DFT results

crystal; symmetry; system; functional; mean transverse strain [%]
DyTi2Co2; I4/mmm; -0.75% uniaxial strain along [100]; PBEsol; 0.252
NiSn; P6₃/mmc, #194; +1.5% uniaxial strain along [0001]; r2SCAN; -0.487
CdSnZn2Te4; I-4; +0.75% uniaxial strain along [001]; HSE06; -0.286
AsZr₂; I4/mmm, #139; -1% uniaxial strain along [001]; r2SCAN; 0.255